When the reaction MoO2Br2* → MoOBr2* + O* on Mo(110) precovered with 8.0 O per nm² (1.12 nm² cell) is calculated with r2SCAN+rVV10//rev-vdW-DF2 (remark: the same calculation in rev-vdW-DF2 missed its lab check on clean surfaces' barriers; the barrier may be far too high, as the path may not begin at the reactant's lowest pose; the saddle has no imaginary mode on a rigid slab; the layer rearranges into a higher form than its reference, and a lower one may exist), the reverse activation energy relative to the separately adsorbed products is 0.43 eV, the saddle-point energy with respect to the gaseous reactant is -3.85 eV and the change in transition-state energy from the clean surface, with both energies relative to the gas is 1.86 eV.

When SiI3* → SiI2* + I* on O-precovered Co/Si-terminated CoSi(100) (7.7 O/nm²) (1.17 nm² of surface per periodic cell) is calculated with RPBE//rev-vdW-DF2 (remark: the surface itself rearranges; the layer rearranges into a lower form than its reference; the layer rearranges into a higher form than its reference, and a lower one may exist; the layer has a lower arrangement that the search missed; the saddle has no imaginary mode on a rigid slab), the reverse activation energy relative to the separately adsorbed products is 0.00 eV.

When *Si2H6 → *SiH3SiH2 + *H on Ru(0001) predosed with silicon to 11.8 atoms nm⁻² (1.02 nm² of surface per periodic cell) is calculated with optB88-vdW//rev-vdW-DF2 (remark: the same calculation in rev-vdW-DF2 missed its lab check on clean surfaces' barriers; the surface itself rearranges; the layer rearranges into a lower form than its reference; the layer has a lower arrangement that the search missed), the reverse activation energy relative to the separately adsorbed products is 1.71 eV.

We ran rev-vdW-DF2 on the reaction Al(CH3)* → Al* + CH3* on Al/Ni-terminated NiAl(110) precovered with 12.8 Al per nm² (0.94 nm² cell) (remark: this method missed its lab check on clean surfaces' barriers; the surface itself rearranges) and found that its reverse activation energy relative to the separately adsorbed products is 0.33 eV.

We ran rev-vdW-DF2 on the reaction MoCl* → Mo* + Cl* on Si-terminated tetragonal MoSi2(112) precovered with 7.3 Si per nm² (1.24 nm² of surface per periodic cell) (remark: this method missed its lab check on clean surfaces' barriers; the surface itself rearranges; the layer rearranges into a lower form than its reference; the saddle has no imaginary mode on a rigid slab; the layer rearranges into a higher form than its reference, and a lower one may exist; the search may have missed a lower arrangement of the layer; the products may have a lower form, or attract) and found that its reverse activation energy relative to the separately adsorbed products is 0.12 eV.

We ran RPBE//rev-vdW-DF2 on the reaction CCHCHCCHC* → CCHCHC* + CHC* on Rh(111) precovered with 4.0 N per nm² (1.01 nm² cell) and found that its reverse activation energy relative to the separately adsorbed products is 1.20 eV and its change in transition-state energy from the clean surface, with both energies relative to the gas is 0.85 eV.